First-principles data

According to HSE06 with spin–orbit coupling, electrons in the conduction band of Ca₅As₄ (Cmce) has a maximum PF/τ at 300 K of 54 ×10¹⁰ W/(m K² s), a maximum PF/τ at 600 K of 81 ×10¹⁰ W/(m K² s) and a maximum PF/τ at 900 K of 94 ×10¹⁰ W/(m K² s).
At the r2SCAN level, potassium bromate (R3m) shows a vibrational frequency with the highest IR intensity of 767 cm⁻¹, an I_IR of the strongest band of 1099 km/mol, a total infrared intensity of 1548 km/mol and a highest LO frequency of the IR-active modes of 840 cm⁻¹.
According to r2SCAN, HgCd₃Te₄ (P4̄m2) has a temperature derivative of the valence band maximum energy at 300 K without thermal expansion of 0.08 meV/K, a ZPR_v at fixed lattice constants of 17 meV and a valence band edge shift at 300 K (fixed lattice) of 34 meV.
At the r2SCAN with spin–orbit coupling level, electrons in the conduction band of alpha-BaSn(PO₄)₂ shows a Seebeck coefficient (1e+18 cm⁻³ doping, 300 K) of -440 μV K⁻¹, a Seebeck coefficient (1e+19 cm⁻³ doping, 300 K) of -247 μV K⁻¹, a Seebeck coefficient (1e+20 cm⁻³ doping, 300 K) of -89 μV K⁻¹ and a Seebeck coefficient (1e+21 cm⁻³ doping, 300 K) of -25 μV K⁻¹.